Simulation summary

| Formula | System | Theory | Remark | Energy of reaction per attached molecule starting from the unfunctionalised substrate and the gas (negative if downhill) [eV] |
|---|---|---|---|---|
| bare Ti(0001) | ordered monolayer of the carboxylic acid C7H6O2 (R-COOH → RCOO* + ½ H2, R = phenyl), 3.85 molecules per nm², 2 per cell | BEEF-vdW on rev-vdW-DF2 geometries | not checked against measurements; r2SCAN+rVV10's magnetism here may be an artefact; a carboxylate has bent over, and binds through its carbon too; without spin, though the layer may be magnetic | -4.50 |